DFT results

Task: estimate the DFT (PBE) result for a (110)-oriented slab of RhRe (~10 Å slab cut parallel to the {100} planes of the cubic parent structure).
Answer: D(E) averaged from about 0.2 eV below to about 0.2 eV above E$_F$ 1.240 states/eV per atom

Q: What does DFT (PBEsol) give for a (11-20) film of TaNbC (about 9 Å thick, with V for the outermost Ta)?
A: The D(E) averaged from about 0.2 eV below to about 0.2 eV above E$_F$ is 0.611 states/eV per atom, the spin polarisation of the electronic states near the Fermi level is 24.38 % and the largest on-site spin moment is 0.449 μB.

Task: estimate the DFT (PBE) result for hexagonal AuLuGe (P6$_3$mc) (remark: doubtful).
Answer: D(E) averaged from about 0.2 eV below to about 0.2 eV above E$_F$ 0.153 states/eV per atom

Task: estimate the revPBE result for CsCl-type RhMg (Pm-3m) (remark: doubtful).
Answer: D(E) averaged from about 0.2 eV below to about 0.2 eV above E$_F$ 0.601 states/eV per atom

Q: What does DFT (PBEsol) give for tetragonal Al$_2$AgCo(110) (P4/mmm) (film thickness 6.0 Å)?
A: The D(E) averaged from about 0.2 eV below to about 0.2 eV above E$_F$ is 0.714 states/eV per atom, the spin polarisation of the electronic states near the Fermi level is -21.77 % and the largest on-site spin moment is 0.391 μB.

Task: estimate the DFT (PBEsol) result for SiSn (P63/mmc).
Answer: D(E) averaged from about 0.2 eV below to about 0.2 eV above E$_F$ 0.500 states/eV per atom

Q: What does DFT (LDA) give for a (0001)-oriented slab of In$_3$Ni$_2$ (~10 Å thick)?
A: The D(E) averaged from about 0.2 eV below to about 0.2 eV above E$_F$ is 0.454 states/eV per atom.

Q: What does DFT (PBEsol) give for the (001) surface of RuO2 (P42/mnm) (6.2 Å film)?
A: The D(E) averaged from about 0.2 eV below to about 0.2 eV above E$_F$ is 0.590 states/eV per atom.

Task: estimate the DFT (r2SCAN) result for monoclinic ordered Ga$_{0.5}$Al$_{0.5}$Sb(010) (Cm) (film thickness 8.4 Å) (remark: doubtful).
Answer: D(E) averaged from about 0.2 eV below to about 0.2 eV above E$_F$ 0.382 states/eV per atom

Task: estimate the DFT (PBEsol) result for monoclinic ordered Zr$_{0.4}$Ti$_{0.6}$N (C2/m).
Answer: D(E) averaged from about 0.2 eV below to about 0.2 eV above E$_F$ 0.404 states/eV per atom

Q: What does PW91 give for the (110) surface of Sc2Ta2GaAs (F222) (11.4 Å film)?
A: The D(E) averaged from about 0.2 eV below to about 0.2 eV above E$_F$ is 0.616 states/eV per atom.

Task: estimate the DFT (LDA) result for trigonal HfTi$_2$CN$_2$ (P-3m1).
Answer: D(E) averaged from about 0.2 eV below to about 0.2 eV above E$_F$ 0.324 states/eV per atom, VRH shear modulus G 195.7 GPa, E$_{VRH}$ 477.5 GPa, second-order elastic constant C$_{11}$ 526.8 GPa, second-order elastic constant C$_{12}$ 131.2 GPa and second-order elastic constant C$_{13}$ 183.7 GPa